Computed values

## aqueous conversion of [Cu(NH2OH)3(H2O)3]²⁺ (octahedral, doublet, ligand bound by 1 O on N and 2 amine N, protonated at O on N ×2 and amine N) to [Cu(NH2OH)3(H2O)2]²⁺ (square pyramidal, doublet, ligand bound by 1 O on N and 2 amine N, protonated at O on N ×2 and amine N), balanced by liquid water; ligand, in any protonation state: hydroxylamine
ωB97M-V/SMD//B3LYP-D4 with no outer waters results
remark: not checked against measurements
ΔG⦵ at 25 °C: 0.9 kJ mol⁻¹